Calculated properties

Calculations on K2LiAg3V2O8 in P-4 with optB88-vdW (remark: doubtful: it includes the strain energy of another functional's geometry) yield an energy of mixing from KAg2VO4 and KLi2VO4 in the I-42m structure of 2.232 meV/atom.